DFT results

At the HSE06 on r²SCAN geometries level, an O atom (bonded to 1 In, 1 Ga and 2 Zn; 3.49 Å from the defect) at interstitial H (charge -1; as a hydroxyl; nearest metals Ga at 2.5 Å, In at 2.7 Å, Zn at 3.0 Å, In at 3.4 Å and In at 3.5 Å) in InGaZnO4 (amorphous, quench rate = 270 K/ps) (remark: such values missed their lab check; a learned potential made the glass; it may ionize in a larger cell; metals trap two of the electrons, and in HSE06 such forms are almost never as stable as charge +1; the sign means little, as η is near 1) shows a quadrupole coupling C_Q of ¹⁷O of -3.55 MHz.